NH2O⁻ attack on SiH3-H in water leading to Si–H cleavage, 3 further explicit waters, etchant at 1 mol/L, associative path
functional: ωB97M-V/SMD//B3LYP-D4
remark: this method missed its lab check
electronic energy of the pre-reaction complex with respect to the separated reactants: -15.2 kJ mol⁻¹
ΔE_elec of TS1 (Si–O formation, H transfer) vs. separated reactants: 0.5 kJ mol⁻¹
electronic energy of the intermediate adduct with respect to the isolated reactants: -44.5 kJ mol⁻¹
electronic energy at the second saddle point (breaking Si···H bond, transfer of H) with the separated reactants taken as zero: 26.7 kJ mol⁻¹
E_el(product complex) − E_el(separated reactants): -96.4 kJ mol⁻¹

amorphous phase of InGaZnO4 (270 K/ps quench), O atom (bonded to 3 In and 1 Zn; 2.56 Å from the defect) at an O vacancy with one H 3.6 Å away (charge -1; as H on metal; the missing O was bonded to 2 In and 1 Ga; the metals nearest to the vacant site are Zn at 1.5 Å, In at 1.9 Å, Zn at 2.1 Å, Zn at 2.6 Å and Ga at 3.0 Å)
functional: DFT-r2SCAN
remark: not checked against measurements; a learned potential made the glass; metals trap two of the electrons, and in HSE06 such forms are almost never as stable as charge +1; includes a lasting rearrangement of the glass; without the cell's charged background, about 0.2 eV higher per unit of positive charge; with the core hole its sign may differ
initial-state chemical shift of the O 1s binding energy from its mean in the defect-free film: 0.32 eV
defect-induced initial-state shift in the O 1s binding energy of the same atom: 0.14 eV

(0001)-oriented α-Al2O3 with a hydroxylated surface, 15.3 bridge-bonded OH per nm², reaction (O)2Al(OiPr)* + H2O → (O)2Al(OH)* + iPrOH (co-reactant's ligand exchange; following O-H* + AlMe2(OiPr) → O-AlMe(OiPr)* + CH4 and then O-H* + O-AlMe(OiPr)* → (O)2Al(OiPr)* + CH4; the grafted Al is bonded to two O and one OH of the surface), 1.37 nm² cell
functional: RPBE//r²SCAN+rVV10
remark: not checked against measurements
adsorption energy before reaction (negative if bound): -0.27 eV
reaction energy ΔE, separated reactants → separated products: -0.17 eV
energy of the adsorbed products relative to the separated reactants, before desorption: 0.51 eV
product desorption energy: -0.68 eV

the first transition state in the aqueous cleavage of the Si-O bond of SiF3-OSi(OH)3 (a cluster model of SiO2) by HF, 6 further explicit waters, etchant at 1 mol/L, associative path; at this point: Si-F forms and H transfer
functional: B3LYP-D4/C-PCM
Si–O distance to the leaving group: 1.578 angstrom
magnitude of the imaginary vibrational frequency: 83 1/cm
bond-forming Si–F distance: 2.527 angstrom
angle between the forming bond and the leaving-group bond: 80 °

aminated monoclinic HfO2(001) slab with 3.8 NH2 and 3.8 OH per nm², both in bridge sites, O atom (in HO2; bonded to H and O; donating an H bond to O) of reacted O3 (split into HO2 (with H from the slab, on Hf) and H2NO (with NH2 from the slab, with no bond to the surface)), coverage 0.95 per nm²
functional: r²SCAN ΔSCF on r²SCAN+rVV10 geometries
remark: not checked against measurements; the surface is metastable, as it has a lower form; other products may be lower; less sure, as electrons probably drifted into a level that the hole pulls down
O 1s CLS vs. O bonded to 2 O in gas-phase O3: -9.92 eV
ΔBE_fs(O 1s) relative to O bonded to 2 O in gas-phase O3: -2.66 eV

β-phase Si3N4(0001) with NH2 at 6.0 and NH at 6.0 per nm², following replacement of 4.0 NH2 per nm² with Cl, one impact of a neutral 25 eV Ar atom, incident along the normal, aimed at a point 0.1 Å from the highest Si atom, on a line that passes 0.53 Å from H 0.8 Å above the top and 0.93 Å from N at the top, slab at 0 K, depths below the host's highest atom, negative above it
functional: r²SCAN molecular dynamics
remark: one trajectory, not a mean
projectile depth d(t = 35 fs): -0.57 angstrom
projectile depth d(t = 46.2 fs): -0.02 angstrom
projectile depth d(t = 92.8 fs): -0.65 angstrom
projectile depth d(t = 107.6 fs): -1.23 angstrom
projectile depth d(t = 120.8 fs): -1.80 angstrom
projectile depth d(t = 146.6 fs): -2.95 angstrom

defect complex of an oxygen vacancy and an added nitrogen atom near the a-Al2O3/a-InGaZnO4 heterointerface, 2.0 Å into the amorphous Al2O3 from interface 2
functional: DFT-HSE06
remark: one site in one model; a metastable level; the glass itself may hold the carrier; this method missed its lab check
+3/+2 CTL referenced to the VBM of amorphous InGaZnO4: 0.52 eV

amorphous-phase MgAl2O4, one Ar atom, at one cell's lowest site, centred 2.61 Å from the nearest atom of the undisturbed glass, closest contact Ar to O 2.78 Å
functional: PBE0-D3(BJ) on r²SCAN+rVV10 geometries
remark: not checked against measurements; a learned potential made the glass
solution energy E_sol (gas-phase reference, negative = bound): 0.57 eV

perovskite BaZrO3 with 6 Hf for Zr in 8 formula units, one quasi-random cell, stress-free, space group P4/mmm, pseudocubic axes a ≤ b ≤ c
functional: r²SCAN+rVV10
remark: not checked against measurements
lattice parameter a: 4.172 angstrom
b lattice parameter: 4.172 angstrom
lattice parameter c: 4.172 angstrom
V per formula unit: 72.63 Å³
mean interoctahedral B–X–B bond angle: 180.0 °

amorphous InGaZnO_x (In/Ga/Zn molar ratio 3/1/1), O atom (bonded to 4 In; 3.15 Å from the defect) at an O vacancy holding one H (charge -1; as H on metal; the missing O was bonded to 3 In and 1 Zn; nearest metals In at 2.0 Å, Zn at 2.2 Å, In at 2.3 Å, In at 2.3 Å and Ga at 3.0 Å)
functional: LAK on r²SCAN geometries
remark: such values missed their lab check; a learned potential made the glass; it may ionize in a larger cell; metals trap two of the electrons, and in HSE06 such forms are almost never as stable as charge +1; includes a lasting rearrangement of the glass
NQCC C_Q for ¹⁷O: -1.49 MHz

wurtzite aluminum nitride, B–vacancy complex (BAl–VN), net spin 0 μB at charge +1 and 1 μB at charge 0
functional: DD-r²SCAN
remark: such values missed their lab check
vertical emission energy for radiative capture of an electron by the defect in charge state +1: 0.66 eV
vertical photoionisation energy for electron release from charge state 0: 2.61 eV
vertical emission energy for recombination of a valence band hole with the defect in charge state 0: 4.03 eV
vertical photoionization energy for hole emission from charge state +1: 5.99 eV

clean NiAl(110) surface, ordered monolayer of C6H6O (R-OH → RO* + ½ H2, R = phenyl)
functional: optB88-vdW on rev-vdW-DF2 geometries
remark: this kind of calculation missed its lab check
surface coverage giving the lowest energy per molecule, out of 3.46 and 4.33: 4.33 molecules/nm²

Y interstitial in amorphous SiOCN with an H content of 11%, charge +3, Fermi level at mid-gap, mean over cells' lowest sites
functional: r²SCAN+rVV10 on r²SCAN geometries
remark: not checked against measurements; the glass is a bond-switching model; the glass settled further in some cells
dissolution energy relative to bulk Y: 1.15 eV
insertion energy relative to an isolated Y atom: -3.19 eV

reaction Ru(hfac)2(CO)2* → Ru(hfac)(CO)2* + hfac* on Ru(0001) precovered with 15.7 Zn per nm², 1.59 nm² cell, hfac: hexafluoroacetylacetonate
functional: harmonic transition-state theory on r²SCAN+rVV10//rev-vdW-DF2
remark: the same calculation in rev-vdW-DF2 missed its lab check on clean surfaces' barriers; DFT didn't follow the whole path; may be too fast, as any rise to the separated fragments isn't counted
log10 of the forward rate constant in s⁻¹ at 200 °C: 3.3
log10 of the forward rate constant in s⁻¹ at 300 °C: 5.1
log10 of the forward rate constant in s⁻¹ at 400 °C: 6.3
log10 of the reaction probability per incident gas molecule at 300 °C: -8.3

Zn4SeS3 (space group P-43m), F on Se's site, an ordered alloy
functional: G₀W₀@r²SCAN + r²SCAN relaxation energies
remark: the host's gap may be too narrow; not converged with the cell's size; not checked against measurements
E(+/-) - E_VBM: 2.66 eV

α-germanium, Ga–N complex (GaGe–NGe), in its lowest form at each charge
functional: DD-r²SCAN
E(-/2-) - E_VBM: 0.63 eV
linear pressure coefficient of ε(-1/-2) − E_VBM: 30 meV/GPa
pressure coefficient of E_C − ε(-1/-2): 18 meV/GPa

HfO2(-111) (monoclinic, fluorinated surface, 18.3 F/nm²), reaction Hf(HCOO)4* → Hf vacancy + Hf(HCOO)4(g) at a top Hf atom (originally bonded to 6 F; already out on the surface, 6.3 Å from its lattice site), in a rebuilt form of the surface, 1.31 nm² cell
functional: HSE06-D3(BJ)//r²SCAN+rVV10
remark: not checked against measurements; the last uptake includes an O atom's return to its site; the surface has many rebuilt forms, and lower ones may exist; the surface is metastable, as it has a lower form
desorption energy of the etching product: 4.20 eV

H2O* → OH* + H* on Ir(211) precovered with 1.8 CH2CHCH2/nm², 1.09 nm² cell
functional: harmonic transition-state theory on r²SCAN+rVV10//rev-vdW-DF2
remark: the same calculation in rev-vdW-DF2 missed its lab check on clean surfaces' barriers
log10 of the forward rate constant in s⁻¹ at 200 °C: 8.2
log10 of the forward rate constant in s⁻¹ at 300 °C: 8.9
log10 of the forward rate constant in s⁻¹ at 400 °C: 9.5
log10 of the site-normalized backward rate constant in s⁻¹ at unit coverages, 300 °C: 1.6

non-crystalline Ga-Zn oxide of metal composition Ga:Zn = 1:5, O atom (bonded to 4 Zn; 3.06 Å from the defect) at interstitial H (charge -1; as H on metal; nearest metals Zn at 1.6 Å, Ga at 2.6 Å, Zn at 2.7 Å, Zn at 3.0 Å and Ga at 3.0 Å)
functional: DFT-r2SCAN
remark: not checked against measurements; a learned potential made the glass; usually not the lowest form at this charge; includes a lasting rearrangement of the glass; without the cell's charged background, about 0.2 eV higher per unit of positive charge; with the core hole its sign may differ
initial-state chemical shift of the O 1s binding energy from its mean in the defect-free film: 0.34 eV
defect-induced initial-state shift in the O 1s binding energy of the same atom: 0.05 eV

dinickel silicide (space group Pnma), He at a vacancy trap on the Si sublattice, He next to 10 Ni
functional: DFT-r2SCAN
nearest He–Ni separation: 2.29 angstrom
off-center displacement of He from the vacancy at the nearest ideal Si site: 0.06 angstrom

bare WC(0001), ending in W, ordered monolayer of the amine C4H11N (R-NH2 → RNH2*, R = butyl), 3.9 molecules per nm², 2 per cell
functional: rev-vdW-DF2
number of tail bonds in the gauche conformation: 0 per cell
mean number of adsorbate–substrate bonds: 1 per molecule
average length of the bonds between the molecule's nitrogen and surface tungsten: 2.32 angstrom

SiMe2(NMe2)2 adsorbed on bare wurtzite ZnO(10-10), coverage 0.75 per nm², intact
functional: r²SCAN+rVV10
shortest N_ads–Zn_surf bond distance: 2.15 angstrom
largest-magnitude change in Si-N bond length on adsorption (signed): 0.078 angstrom
largest-magnitude change in C-N bond length on adsorption (signed): 0.045 angstrom
largest-magnitude change in Si-C bond length on adsorption (signed): -0.023 angstrom

clean GaN(10-10), with one Si atom in the nearest like top site that isn't bonded to the site, reaction Ga(CH3)3(g) → Ga(CH3)2* + CH3* (dissociative adsorption; Ga(CH3)2 goes to the N atom and CH3 to the Ga atom) at two bonded surface atoms (bare Ga and bare N), 1.32 nm² cell
functional: ωB97M-V//r²SCAN+rVV10
remark: not checked against measurements
reaction energy relative to the separated reactants: -2.69 eV

OH-terminated amorphous SiO2 (4.1 OH nm⁻²), etch step (*O)2SiF2 + SF4(g) → (*O)SiF3 + *OSF3 (SF4 breaking the Si-O back bond; once the site has reacted with 1 HF), at the Si that starts bonded to F at 1.57, F at 1.58, O at 1.59 and O at 1.61 Å, whose 1.61 Å bond breaks, 1.45 nm² cell
functional: HSE06-D3(BJ)//r²SCAN+rVV10 with a ωB97M-V cluster correction
remark: r2SCAN+rVV10 missed its lab check on barriers; a higher saddle may lie on the way; a lower path may exist; one patch of a glass that a learned potential made; one site of one small amorphous model; the surface is metastable, as it has a lower form
intrinsic activation barrier (referenced to the adsorbed reactants): 0.75 eV
transition-state energy relative to the separated reactants: 0.18 eV
reverse activation energy: 0.46 eV

the reaction Zr(C2H5)Cp2Cl* → ZrCp2Cl* + C2H5* on Al-terminated D023-ZrAl3(110)
functional: rev-vdW-DF2
remark: this method missed its lab check
activation energy (E_a) relative to the adsorbed reactant state: 0.30 eV

polar orthorhombic (Pca21) Hf0.5Zr0.5O2 with Pr on 6.25% of the cation sites and compensating vacancies on 1.56% of the O sites, stress-free, one quasi-random Hf15Zr15Pr2O63 cell, uniform polarization reversal through the tetragonal structure
functional: r²SCAN+rVV10
remark: the tetragonal structure is distorted
mean anion shift relative to the cation sublattice: 0.529 angstrom
mean effective charge of an anion over its switching displacement: -1.96 e

fluorinated bixbyite In2O3(111), with 3.4 F per nm², ligand transfer F* + AlH(CH3)2 → H* + AlF(CH3)2, which hands H to a top In atom (originally bonded to 3 O and 3 F), 1.78 nm² cell
functional: r²SCAN+rVV10
remark: this method missed its lab check on barriers; a higher saddle may lie on the way; a lower path may exist; the barrier may be largely the molecule's release from another site; the reagent may bind far more strongly at the surface's O
ΔE‡ relative to the adsorbed state: 1.25 eV
largest cumulative energy rise from any state to a later one on the reaction and desorption pathway: 2.19 eV

titanium monocarbide (space group Fm-3m), Fe dopant on a Ti site (FeTi)
functional: DFT-r2SCAN
remark: not checked against measurements
Fe impurity formation energy, referenced to bulk Fe and bulk Ti: 3.88 eV

Si(100)-(2×1), with one H on each dimer atom, reaction Si-H* + W(NtBu)2(NMe2)2 → Si-NMe2* + WH(NtBu)2(NMe2) (ligand's swap with surface hydrogen), 1.18 nm² cell
functional: r²SCAN+rVV10
remark: its k-points omit Γ, so the gap may be too wide
vacuum-referenced LUMO level of the slab after the step and desorption of any gaseous product: -3.30 eV

cubic SrTiO3 (space group Pm-3m), interstitial W
functional: r²SCAN with HSE06 band edges
remark: a lower state may be missing; spin-orbit coupling matters here, and is left out; less sure for a partly filled d or f shell; the host's gap is unsure
E(3+/+) - E_VBM: 2.92 eV
E_CBM - E(3+/+): 0.41 eV

monoclinic zirconium oxide, Fe dopant on a Zr site (FeZr), net spin 4 μB at charge 0 and 5 μB at charge -1
functional: DD-r²SCAN
remark: the spin is unsure; such values missed their lab check
relaxation energy in charge state 0, from the equilibrium geometry of charge state -1: 0.87 eV
electron–phonon coupling strength (Huang–Rhys factor) in charge state 0, from the geometry of charge state -1: 20
effective phonon energy ħΩ in charge state 0, along the 0/-1 configuration coordinate: 35 meV
relaxation energy in charge state -1, from the equilibrium geometry of charge state 0: 1.20 eV
electron–phonon coupling strength (Huang–Rhys factor) in charge state -1, from the geometry of charge state 0: 29
effective phonon energy ħΩ in charge state -1, along the 0/-1 configuration coordinate: 36 meV

near-interfacial V_Si center in a HfO2-on-Si(001) stack, 8.5 Å into the Si from interface 2, the lower (001) face of Si against HfO2, at a site bonded to 4 Si
functional: HISS
remark: one site in one model; shallow levels aren't counted; a nearby site is lower; a lower state of another sort isn't counted
charge state of lowest formation energy with E_F at the silicon valence band edge: 1 e
stable charge state at the Si CBM: -1 e